According to r2SCAN+rVV10, HfO2 (polar orthorhombic, No. 29) doped with Sc and Ta on 6.25% and 6.25% of the cation sites respectively (stress-free, one quasi-random Hf28Sc2Ta2O64 cell, single domain, axis 1 the long one and 3 along the polarization as counted from fluorite) (remark: not checked against measurements) has a piezoelectric modulus e33 of -1.38 C m⁻², a piezoelectric modulus e31 of -1.69 C m⁻², a piezoelectric modulus e32 of -1.47 C m⁻², a piezoelectric modulus e15 of -0.26 C m⁻² and a piezoelectric modulus e24 of 0.64 C m⁻².

According to GGA-PBEsol, indium-doped wurtzite GaN (16.7% of cation sites) ((0001) film at 0% biaxial strain, one quasi-random Ga40In8N48 cell, single domain) (remark: not checked against measurements) has a piezoelectric modulus e33 of 0.84 C m⁻², a piezoelectric modulus e31 of -0.46 C m⁻², a piezoelectric modulus e15 of -0.32 C m⁻² and an effective piezoelectric stress coefficient e31,f of a clamped film of -0.69 C m⁻².

At the DFT-LDA level, polar orthorhombic Hf0.5Zr0.5O2 (space group 29) with cation-site Be at 3.12% and compensating O vacancies on 1.56% of the O sublattice ((111) film at 0% biaxial strain, one quasi-random Zr16Hf15BeO63 cell, single domain, axis 1 the long one and 3 along the polarization as counted from fluorite) (remark: not checked against measurements) shows a piezoelectric modulus e33 of -1.55 C m⁻², a piezoelectric modulus e31 of -1.05 C m⁻², a piezoelectric modulus e32 of -1.48 C m⁻², a piezoelectric modulus e15 of -0.14 C m⁻² and a piezoelectric modulus e24 of 0.74 C m⁻².

At the HSE level, ZrO2 (polar orthorhombic, No. 29) doped with Gd and Ta on 3.12% and 3.12% of the cation sites respectively (stress-free, one quasi-random Zr30GdTaO64 cell, single domain, axis 1 the long one and 3 along the polarization as counted from fluorite) (remark: not checked against measurements) shows a piezoelectric modulus e33 of -1.48 C m⁻², a piezoelectric modulus e31 of -2.19 C m⁻², a piezoelectric modulus e32 of -1.82 C m⁻², a piezoelectric modulus e15 of -0.34 C m⁻² and a piezoelectric modulus e24 of 0.67 C m⁻².

At the r2SCAN+rVV10 level, wurtzite AlN with Mg on 16.7% of the cation sites and Ta on 8.33% of the cation sites ((0001) film at +1% biaxial strain, one quasi-random Al36Mg8Ta4N48 cell, single domain) (remark: not checked against measurements) shows a piezoelectric modulus e33 of 2.08 C m⁻², a piezoelectric modulus e31 of -0.52 C m⁻², a piezoelectric modulus e15 of -0.21 C m⁻² and an effective piezoelectric stress coefficient e31,f of a clamped film of -1.43 C m⁻².

According to r²SCAN, indium-doped wurtzite GaN (8.33% of cation sites) ((0001) film at +1% biaxial strain, one quasi-random Ga44In4N48 cell, single domain) (remark: not checked against measurements) has a piezoelectric modulus e33 of 0.90 C m⁻², a piezoelectric modulus e31 of -0.33 C m⁻², a piezoelectric modulus e15 of -0.24 C m⁻² and an effective piezoelectric stress coefficient e31,f of a clamped film of -0.56 C m⁻².

According to DFT-LDA, B4 AlN with 2.08% P occupancy of the anion site (stress-free, Al48PN47 cell, single domain) (remark: not checked against measurements) has a piezoelectric modulus e33 of 1.64 C m⁻², a piezoelectric modulus e31 of -0.64 C m⁻², a piezoelectric modulus e15 of -0.36 C m⁻² and an effective piezoelectric stress coefficient e31,f of a clamped film of -1.15 C m⁻².

At the r²SCAN level, HfO2:Sn (polar orthorhombic, Pca2_1) with Sn on 3.12% of cation sites and 1.56% of O sites vacant, the vacancies uncompensated (stress-free, one quasi-random Hf31SnO63 cell, single domain, axis 1 the long one and 3 along the polarization as counted from fluorite) (remark: not checked against measurements) shows a piezoelectric modulus e33 of -1.17 C m⁻², a piezoelectric modulus e31 of -1.89 C m⁻², a piezoelectric modulus e32 of -1.54 C m⁻², a piezoelectric modulus e15 of -0.33 C m⁻² and a piezoelectric modulus e24 of 0.62 C m⁻².